{"compound": "hydroxylated (-111) surface of monoclinic ZrO2 with 4.5 bridging OH groups per nm²", "system": "surface Zr atom (bonded to 6 O; 1.8 Å below the adsorbate-free surface's top heavy atom) beside reacted HfCp(NMe2)3 (turned into C11H24HfN3 (with H from the slab, on O)), adsorption density 0.75 nm⁻²", "method": "r²SCAN ΔSCF on r²SCAN+rVV10 geometries", "remark": "its lab check passed, but had no case like this; other products may be lower; less sure for a transition metal in a compound", "Zr 3d5/2 core-level shift excluding final-state screening, relative to the same line of the substrate [eV]": 0.04}